- zinc-blende GaSb in F-43m, interstitial Si: r2SCAN+rVV10 distance from the Si atom to its nearest neighbour, Ga (charge +2) 2.72 Å, distance from the Si atom to its nearest neighbour, Ga (charge +1) 2.63 Å, distance from the Si atom to its nearest neighbour, Ga (charge 0) 2.51 Å, distance from the Si atom to its nearest neighbour, Ga (charge -1) 2.35 Å